With MGGAC, we obtain for Oᵢ[0] in MgSrS₂O₈ (R3̄, no. 148) (48 atoms per supercell) a calculated widest DOS gap near the Fermi level EF of 6.390 eV and a calculated gap between the highest occupied and lowest unoccupied levels of 6.390 eV.
With AM05, we obtain for Mo₅CrZrP₄ (Amm2, no. 38) a magnetization M of 0.15 μB per atom.
Calculations on Cd_Al in Al₈Cu₃Ru (Pm3̄m, no. 221) (1-in-32 replacement) with DFT (r2SCAN) yield a unit-cell edge length a of 5.792 Å, an average nearest-neighbor distance at the 4-coordinate dopant site of 2.603 Å and a ΔV_atom/V_atom of 0.882 %.
With r2SCAN+D3(BJ), we obtain for Se_Te in beryllium telluride (R3̄m, no. 166) (1-in-26 replacement) an energy of substitution of -0.85 eV.
With DFT-PBEsol, we obtain for V_Mg[0] in MnIn₃Mg₂S₈ (R3̄m, no. 166) (28 atoms per supercell) a DOS near EF (about ±0.4 eV) of 0.194 states/eV per atom, a spin polarisation near the Fermi level of 13.32 %, a net spin magnetic moment per cell of 6 μ_B and a maximum atom-resolved spin moment of 2.870 μ_B.
Calculations on a Cu₃AgTi₂(112̄0) slab (P3m1, no. 156) (film 4.0 angstroms in thickness) with DFT (r2SCAN) yield an electron work function of 3.88 eV.
Calculations on InZr₃ (P6₃/mmc, no. 194) with DFT (r2SCAN) (remark: doubtful: the average over energy may be far from the value at the Fermi level itself, and can even change the other way) yield a DOS near EF (about ±0.4 eV) of 0.884 states/eV per atom.
Calculations on a neutral Ni-on-Al antisite in NiCu2Al4 (I4/mmm) (28-atom cell, from the pure elements) with AM05 (remark: doubtful: it includes the strain energy of another functional's geometry) yield a formation energy E_f of 0.25 eV.
With r2SCAN+D3(BJ), we obtain for Bi₂Sn₂Ca (R3̄m, no. 166) a DOS near EF (about ±0.2 eV) of 0.071 states/eV per atom.
Calculations on ordered CsRb₂Au₃Sb₀.₅As₁.₅ (Pm, no. 6) with DFT-PBEsol yield a density of 7.213 g cm⁻³, an average nearest-neighbor distance ⟨dNN⟩ of 2.933 Å, a unit-cell edge length a of 7.909 Å, a b of 6.372 Å, a lattice parameter c of 10.16 Å and a lattice angle β of the conventional cell of 106.2 deg.
Calculations on RhTa₂Zr₂ (I4/mmm, no. 139) with MACE-MPA-0 (machine-learned potential) yield a K0 of 162 GPa.
With DFT-PBEsol, we obtain for a neutral Al-on-Te antisite (site 2 of 2) in SrAl2Te4 (Cccm) (28-atom cell) (remark: doubtful) a net spin magnetic moment per cell of 0.333 μ_B and a maximum atom-resolved spin moment of 0.072 μ_B.